{"compound": "Y6Si2SbTe3", "space_group": "P-1", "system": "neutral Te vacancy (site 2 of 2), 36-atom cell", "method": "GGA-PBEsol", "density of states within about 0.4 eV of the Fermi level [states/eV per atom]": 0.331}
{"compound": "FeIr2Pt", "space_group": "I-4m2", "system": "(100) surface, 5.7 Å film", "method": "HISS", "net magnetic moment [μB/atom]": 1.34}
{"compound": "HfZr3Nb", "system": "(010) film, about 14 Å thick (on the ordered crystal's own axes), with Sc for the outermost Zr", "method": "HSE03", "work function [eV]": 3.70}
{"compound": "Be2CdSe3", "space_group": "Fdd2", "system": "(010) surface, 17.4 Å film", "method": "r²SCAN", "surface energy [J/m2]": 0.40}
{"compound": "tetragonal CoPtNi2(110) slab", "space_group": "P4mm, no. 99", "system": "7.4 Å film", "method": "HSE", "density of states within about 0.2 eV of the Fermi level [states/eV per atom]": 0.255, "spin polarisation near the Fermi level [%]": -9.13, "largest spin moment on one atom [μB]": 2.241}
{"compound": "tetragonal CuZn2Al", "space_group": "I4/mmm, no. 139", "method": "PET-OMAD-S (machine-learned potential)", "remark": "without LO-TO splitting", "highest zone-center phonon frequency [cm-1]": 296}
{"compound": "ZnTaF6", "space_group": "Immm", "method": "r²SCAN", "lattice constant a [Å]": 5.651, "lattice constant b [Å]": 5.653, "lattice constant c [Å]": 7.991, "density [g/cm³]": 4.688, "mean distance to the nearest neighbour [Å]": 1.987, "mean distance from Ta to its 6 nearest neighbours [Å]": 1.983}
{"compound": "hexagonal Au2InSn3", "space_group": "P-6m2, no. 187", "method": "r²SCAN", "density of states within about 0.4 eV of the Fermi level [states/eV per atom]": 0.432}
{"compound": "rhombohedral GaAl4P2As3(11-20) slab", "space_group": "R3m, no. 160", "system": "7.9 Å film", "method": "LDA", "remark": "doubtful: it includes the strain energy of another functional's geometry", "surface energy [J/m2]": 0.92}
{"compound": "triclinic Hf2Zr2N3", "space_group": "P-1, no. 2", "system": "point defect S_{N} (next to 2 Hf and 4 Zr), 1 in 12", "method": "GGA-PBEsol", "density of states within about 0.4 eV of the Fermi level [states/eV per atom]": 0.384}
{"compound": "triclinic Ta3WMo8", "space_group": "P1, no. 1", "system": "neutral point defect V_{Ta} (site 2 of 3), 24-atom cell", "method": "r²SCAN", "density of states within about 0.4 eV of the Fermi level [states/eV per atom]": 0.633}
{"compound": "hexagonal V3AlC2", "space_group": "P6_3/mmc, no. 194", "system": "neutral point defect H_{i}, 48-atom cell", "method": "GGA-PBEsol", "density of states within about 0.4 eV of the Fermi level [states/eV per atom]": 0.508}